Formula  Symmetry  Case  Functional  Remark  Substitution energy E_sub [eV]
AlCoSi  F-43m  Ir substitutional on Co, 1 in every 8 substituted  SOGGA  -  -0.36
AlSiCN  P3m1  vanadium substitutional on Si, 1 in every 18 substituted  r²SCAN  doubtful: the run may have ended in a false, metastable or unconverged electronic or spin state  1.99
LuYLa2O6  P21/c  Eu substitutional on La, 1 in every 8 substituted  HSE  -  1.76
HfLa3Sb5  P63/mcm  Zr substitutional on La, 1 in every 12 substituted  GGA-PBEsol  -  1.92
Hf2CN  Pmm2  O substitutional on N (site 3 of 4), 1 in every 8 substituted  LDA  doubtful: it includes the strain energy of another functional's geometry  -1.23
CsCl-type RhIn  Pm-3m  Ga substituting for In, 1 in 16  PET-OMAD-S (machine-learned potential)  -  -0.29
ZnRh4Hf2Sc  R-3m  Hg substitutional on Zn, 1 in every 4 substituted  rev-vdW-DF2  doubtful: it includes the strain energy of another functional's geometry  0.88
VCr4Te8  P-3m1  Bi substitutional on Te (3-fold site), 1 in every 16 substituted  r²SCAN  -  1.45
AlTa2ZrC2  P63/mmc  Nb substitutional on Zr, 1 in every 8 substituted  PET-OMat-S (machine-learned potential)  -  0.76
Zn3PtBa  I4mm  In substitutional on Zn (5-fold site), 1 in every 15 substituted  mBEEF  doubtful: it includes the strain energy of another functional's geometry  -0.25
AlIn2ScN4  Amm2  Cd substitutional on Sc, 1 in every 4 substituted  r2SCAN+D3(BJ)  -  6.12
AlNb2C MAX phase  P63/mmc  Ag substitutional on Al, 1 in every 8 substituted  PET-OMAD-S (machine-learned potential)  -  1.25